Computed values

Task: estimate the r2SCAN meta-GGA result for orthorhombic ZrNi5B2 (space group Immm) (remark: metallic, and in good metals electrons carry most of the heat).
Answer: bulk/shear modulus ratio 2.07, longitudinal speed of sound 6.96 km s⁻¹, shear wave velocity 3.77 km s⁻¹, average acoustic velocity 4.21 km s⁻¹, Debye temperature 574 K and lower limit of lattice thermal conductivity 1.7 W m-1 K-1

Q: What does r2SCAN+rVV10 give for monoclinic C4H4N4Cl2 (space group P2_1/c)?
A: The bulk/shear modulus ratio is 2.31, the longitudinal speed of sound is 3.64 km s⁻¹, the shear wave velocity is 1.90 km s⁻¹, the average acoustic velocity is 2.13 km s⁻¹, the Debye temperature is 282 K and the lower limit of lattice thermal conductivity is 0.82 W m-1 K-1.

Q: What does r2SCAN meta-GGA give for tetragonal La15MgIn4 (space group P4/mmm) (remark: metallic, and in good metals electrons carry most of the heat)?
A: The bulk/shear modulus ratio is 1.70, the longitudinal speed of sound is 3.12 km s⁻¹, the shear wave velocity is 1.79 km s⁻¹, the average acoustic velocity is 1.99 km s⁻¹, the Debye temperature is 185 K and the lower limit of lattice thermal conductivity is 0.36 W m-1 K-1.

Q: What does r2SCAN meta-GGA give for Sc4NiRu3 (space group P4/mmm) (remark: metallic, and in good metals electrons carry most of the heat)?
A: The bulk/shear modulus ratio is 2.21, the longitudinal speed of sound is 5.70 km s⁻¹, the shear wave velocity is 3.03 km s⁻¹, the average acoustic velocity is 3.38 km s⁻¹, the Debye temperature is 399 K and the lower limit of lattice thermal conductivity is 1.0 W m-1 K-1.